First-principles data

Crystal	Space group	Functional	Result
Ni<sub>2</sub>HgF<sub>6</sub>	#162	r²SCAN+U	NN Ni–F separation 2.00 Å; NN Hg–F separation 2.32 Å
V<sub>4</sub>ThO<sub>12</sub>	#142	DFT-r2SCAN	effective mass of electrons in the (001) plane 4.4 mₑ
RbTlCaF4	I4mm	DFT-r2SCAN	conduction-band density-of-states effective mass 3.4 mₑ; conduction-band effective DOS at room temperature 1.6e+20 cm⁻³; ΔE to next CB 1.79 eV; hole mass 1.9 mₑ; hole DOS effective mass 6.0 mₑ; effective density of states at the valence band edge at room temperature 3.7e+20 cm⁻³
Sn<sub>2</sub>InBi<sub>3</sub>Se<sub>8</sub>	#12	r²SCAN+rVV10	m<sub>e</sub>* along b 0.093 mₑ; effective electron mass in the a direction 0.16 mₑ; effective mass of electrons along the ab-plane normal 15 mₑ